1. Ni₃Al₇ (Im3̄m), fixed Pt₃Al₇ cell: LDA (remark: doubtful) density of states within about 0.4 eV of the Fermi level 0.289 states/eV per atom
2. Hf₂WMo₃N₆ (P3m1), +1.6% strain applied along the [0001] axis: r2SCAN+rVV10 density of states within about 0.4 eV of the Fermi level 0.386 states/eV per atom
3. La₇Pd₃ (P6₃mc): r²SCAN density of states within about 0.4 eV of the Fermi level 1.107 states/eV per atom
4. Ga6N5P (P3m1): r²SCAN density of states within about 0.4 eV of the Fermi level 0.038 states/eV per atom
5. SnPbSi4Ge6 (C222): PBE density of states within about 0.4 eV of the Fermi level 0.078 states/eV per atom
6. NbWS2Se2 (P3m1): GFN1-xTB (tight binding) density of states within about 0.4 eV of the Fermi level 0.563 states/eV per atom
7. AgCuAs2S2 (Pmn21), -0.5% biaxial strain in the (001) plane: PBE density of states within about 0.4 eV of the Fermi level 0.091 states/eV per atom, energy relative to the unstrained cell 0.229 meV/atom, mean in-plane stress, positive in tension -0.340 GPa
8. B₆N₅Sb (Cm): GFN1-xTB (tight binding) density of states within about 0.4 eV of the Fermi level 0.084 states/eV per atom